Calculated properties

At the PET-OMat-S (machine-learned potential) level, CeY3Ag8In4 (Pm-3m) shows a cell volume per atom of 21.8 Å³ per atom.